| Compound | Space group | Method | Calculated Eg^dir [eV] |
|---|---|---|---|
| monoclinic KZn4B3O9 | P2/c | hybrid DFT (HSE06) | 4.72 |